Computed values

[r²SCAN+rVV10 shifted to the HSE06 gap] TlHg2InCl4 (P1): index of refraction at 589 nm for light polarized almost perpendicular to the ac-plane = 2.36, refractive index for 589 nm light polarised at an angle of 54° to the a-axis = 2.66, index of refraction at 589 nm for light polarized 27° from the c-axis = 2.93
[r²SCAN] orthorhombic AcGaOS2 (Pbcm): Vzz(O) = 6.20 ×10²¹ V/m², EFG asymmetry parameter η at the O site = 0.47, size of the O NMR quadrupolar coupling CQ = 3.84 MHz, position of the highest-frequency peak in the oxygen NQR spectrum = 1.11 MHz
[r²SCAN] monoclinic La3CoAl (C2/m): plasma frequency = 2.20 eV, RMS Fermi velocity = 2.66 ×10⁵ m/s, ρ0λ product = 29.5 ×10⁻¹⁶ Ω m², minimum unscreened plasma frequency = 1.82 eV, largest intraband plasma frequency = 2.64 eV, ρλ product along the best axis = 21.0 ×10⁻¹⁶ Ω m²
[r²SCAN + spin-orbit coupling] RbLaTeSe (R3m): magnitude of the valence-band spin splitting = 0.00 meV, spin splitting of the conduction band = 0.00 meV, conduction-band spin-splitting coefficient α = 0.05 eV Å
[r²SCAN+rVV10] YPu2Br6 (C2/m): μ_0M_s = 0.51 T, spin polarization at EF = 86 %
[r²SCAN] cubic LaYScMg (F-43m): La 5d projected DOS at the Fermi level (states/eV per La atom) = 1.35, La 4f projected DOS at the Fermi level (states/eV per La atom) = 0.18, Y 4d projected DOS at the Fermi level (states/eV per Y atom) = 1.37, Sc 3d projected DOS at the Fermi level (states/eV per Sc atom) = 1.54
[r²SCAN] orthorhombic TbNiAl4 (Cmcm): imaginary part of the interband dielectric function at 0.5 eV = 55, imaginary part of the interband dielectric function at 0.75 eV = 46, imaginary part of the interband dielectric function at 1 eV = 33, imaginary part of the interband dielectric function at 1.25 eV = 31, imaginary part of the interband dielectric function at 1.5 eV = 30, imaginary part of the interband dielectric function at 2 eV = 23
[r²SCAN] InAlS3 (P61): size of the Al NMR quadrupolar coupling CQ = 3.74 MHz, position of the highest-frequency peak in the aluminum NQR spectrum = 1.04 MHz
[r²SCAN] Ca2Mg (I4/mmm): plasma frequency = 4.92 eV, RMS Fermi velocity = 6.13 ×10⁵ m/s, ρ0λ product = 13.3 ×10⁻¹⁶ Ω m², minimum unscreened plasma frequency = 4.90 eV, largest intraband plasma frequency = 4.96 eV, ρλ product along the best axis = 13.1 ×10⁻¹⁶ Ω m²
[r²SCAN] monoclinic Y5Ta2O12 (C2/m): imaginary part of the interband dielectric function at 3 eV = 0.13, imaginary part of the interband dielectric function at 5 eV = 0.74
[r²SCAN] Y2AlGe (Amm2): elastic shear modulus = 55.7 GPa, Young's modulus E = 135 GPa, Poisson's ratio (μ) = 0.21, crystal density = 4.84 g/cc, bulk modulus of elasticity = 76.6 GPa, universal anisotropy factor AU = 0.37
[r²SCAN+rVV10 shifted to the HSE06 gap] monoclinic CmIBr2 (C2/m): index of refraction at 589 nm for light polarized 21° from the c-axis = 1.92, refractive index for 589 nm light polarised at an angle of 38° to the a-axis = 1.97, index of refraction along b at a wavelength of 589 nm = 1.99
[r²SCAN] monoclinic Mn6Ge5 (C2/m): ρλ along the worst axis = 37.5 ×10⁻¹⁶ Ω m², current spin polarization = 7 %
[r²SCAN + spin-orbit coupling] triclinic CuP10 (P-1): r2SCAN band gap with spin-orbit coupling = 1.16 eV
[r²SCAN] tetragonal Y2Co4InGe3 (P-4m2): ρλ along the worst axis = 47.4 ×10⁻¹⁶ Ω m²
[r²SCAN] tetragonal ZrIrPtIn (I-4m2): ρλ along the worst axis = 79.4 ×10⁻¹⁶ Ω m²
[r²SCAN] orthorhombic NbV2As3 (Pmc21): formation energy from the elements = -0.65 eV per atom
[r²SCAN+rVV10] orthorhombic Ag3ReBr8 (C222): mean Bader charge on silver atoms = 0.58 e, mean Bader charge on rhenium atoms = 1.49 e, mean Bader charge on bromine atoms = -0.40 e
[r²SCAN] monoclinic Y6CTe3S2 (C2/m): second-order elastic constant C11 = 146 GPa, second-order elastic constant C12 = 37.2 GPa, second-order elastic constant C13 = 53.3 GPa, second-order elastic constant C22 = 145 GPa, second-order elastic constant C23 = 52.8 GPa, second-order elastic constant C33 = 141 GPa
[r²SCAN] Ba3AgAu3 (Imm2): Ba 5p electron count per atom (filled states) = 6.0, occupied Ba 5p band center relative to the Fermi level = -14.24 eV, Ag 4d electron count per atom (filled states) = 9.9, occupied Ag 4d band center relative to the Fermi level = -4.96 eV, Au 5d electron count per atom (filled states) = 9.8, occupied Au 5d band center relative to the Fermi level = -4.50 eV
[r²SCAN] Cs2Ba2PuO6 (C2/m): net magnetic moment μ = 0.18 Bohr magnetons per atom
[r²SCAN] rhombohedral Sr3MgIrO6 (R-3c): E above hull = 0.0 meV per atom, atomisation energy per atom = 5.34 eV per atom, crystal density = 6.41 g/cc, formation energy with SOC = -2.513 eV per atom
[r²SCAN] tetragonal Hf4CoGa (P4/mcc): dNN(Hf–Co) = 2.67 Å, NN Ga–Ga separation = 2.70 Å
[r²SCAN+rVV10] orthorhombic YAsTe (Pnma): Pugh's ratio B/G = 1.49, speed of sound (longitudinal) = 4.59 km/s, transverse speed of sound = 2.74 km/s, mean sound velocity vm = 3.03 km/s, θ_Debye = 308 K, theoretical minimum κL = 0.65 W/(m·K)
[r²SCAN] monoclinic Cu4Zn5Si (C2/m): average Bader volume of Cu = 12.6 Å^3, average Bader volume of Zn = 13.9 Å^3, average Bader volume of Si = 15.2 Å^3
[r²SCAN] tetragonal Pt4Zn3Al (I4/mmm): bulk modulus B = 200 GPa
[r²SCAN shifted to the HSE06 gap] monoclinic K2Cu2ThS4 (C2/m): calculated absorption threshold measured from the band-gap energy = 0.47 eV, optical absorption edge at 10 μm⁻¹ (direct transitions only) = 3.47 eV, α at 589 nm (direct transitions only) = 0.24 per μm, theoretical maximum power conversion efficiency of a 0.5 μm thick solar cell from direct absorption = 11.6 %
[r²SCAN] cubic Nb3Cr3N (Fd-3m): second-order elastic constant C11 = 392 GPa, second-order elastic constant C12 = 126 GPa, second-order elastic constant C44 = 110 GPa
[r²SCAN + spin-orbit coupling] cubic K4SrU3O12 (Im-3m): r2SCAN band gap with spin-orbit coupling = 1.75 eV
[r²SCAN] Ba3InGa4 (C2/m): Ga 4s electron count per atom (filled states) = 1.3, occupied Ga 4s band center relative to the Fermi level = -5.76 eV, Ga 4p electron count per atom (filled states) = 2.4, occupied Ga 4p band center relative to the Fermi level = -2.43 eV
[r²SCAN+rVV10] orthorhombic KBaPSe4 (Pnma): mean energy of the filled selenium 4p states measured from the valence band edge = -2.05 eV
[r²SCAN] tetragonal PdV4S8 (I-4m2): dNN(V–S) = 2.31 Å, dNN(Pd–S) = 2.32 Å